Simulation summary

Calculations on MnFe2Ga (Fm-3m) with DFT (r2SCAN) (remark: not the ground state) yield a calculated band gap of 0.00 eV.
With hybrid DFT (HSE06), we obtain for hexagonal Laves phase Be2V a calculated band gap of 0.00 eV.